DFT results

We ran RPBE on Hf2N2S in P6_3/mmc, hexagonal ((0001) plane strained biaxially by -1.5%) and found that its hole mass (harmonic mean over directions) is 0.437 m_e.